First-principles data

formula  symmetry  system  method  result  measured
GaTh3Se3 (gallium thorium selenide)  Pm-3m  -  r²SCAN+rVV10  volume 30 A^3/atom  -
Lu-Ga compound LuGa2  Imma  -  linear response in PBEsol  electron-phonon mass enhancement parameter λ 0.40  -
LaRu2Si2 (lanthanum ruthenium silicide)  I4/mmm  -  r²SCAN+rVV10  magnetic moment 0.0 μ_B/atom  -
Ba2PbO3 (barium lead oxide)  Immm  -  r²SCAN+rVV10  volume 20 A^3/atom  -
AgAlGe  Ama2  -  r2SCAN  average 700–1350 nm optical absorption per particle volume for a small spherical nanoparticle in water 1.7 μm² per μm³; average 400–700 nm optical absorption per particle volume for a small spherical nanoparticle in water 5.9 μm² per μm³  -
Li2BeSiS4  I-4  -  LDA  inverse absorption coefficient α⁻¹ at 30.4 nm from time-dependent density functional theory 375.7 nm; inverse absorption coefficient α⁻¹ at 58.4 nm from time-dependent density functional theory 21.7 nm; reflectance at a wavelength of 30.4 nm from time-dependent density functional theory 0.20 %; reflectance at a wavelength of 58.4 nm from time-dependent density functional theory 8.7 %; ratio of the absorption depth at 30.4 nm to that at 58.4 nm 17.3  -
KScI3 (potassium scandium iodide)  P6_3/mmc  -  r²SCAN+rVV10  formation energy -1.4 eV atom⁻¹  -
GeSe  Cmc21  start: r²SCAN  GW (G₀W₀@r²SCAN)  calculated E_gap 1.0 eV  GeSe (orthorhombic, Pnma): band gap = 1.16 eV